Computed values

r²SCAN+rVV10 gives C30H18N4 [P-1] an average Bader volume per C atom of 9.8 Å^3, an average Bader volume per H atom of 6.5 Å^3 and an average Bader volume per N atom of 23.1 Å^3.
DFT (r2SCAN) predicts that MgZr4Pd5 [P4/mmm] has a real part of the relative permittivity at 633 nm of -8.0 and a dielectric loss factor ε″ at 633 nm wavelength of 8.4.